First-principles data

Crystal	Symmetry	Functional	Result
CsNaC2	Pbcm	r2SCAN	average Bader volume per Cs atom 39.1 Å3; average Bader volume per Na atom 9.5 Å3; average Bader volume per C atom 22.4 Å3
MoFeSb	F-43m	r2SCAN	average Bader volume per Mo atom 16.3 Å3; average Bader volume per Fe atom 12.7 Å3; average Bader volume per Sb atom 21.2 Å3
CaAc4S7	Cm	r2SCAN+rVV10	average Bader volume per Ca atom 13.7 Å3; average Bader volume per Ac atom 24.7 Å3; average Bader volume per S atom 32.6 Å3
La2Ni3RhGa4	P-4m2	r2SCAN	average Bader volume per La atom 21.0 Å3; average Bader volume per Ni atom 16.3 Å3; average Bader volume per Rh atom 20.2 Å3; average Bader volume per Ga atom 16.2 Å3